PBEsol run on Si with 1 As and 2 Ga added and 1 host atom(s) removed (configuration 763182) finished: energy from the start = -0.14 eV
PBEsol run on HfO2: polar orthorhombic HfO2 with 1 N, 1 Y and 1 H added, and 1 Hf and 1 O removed, in charge state −1, structure 26fbb9 finished: energy from the start = -0.76 eV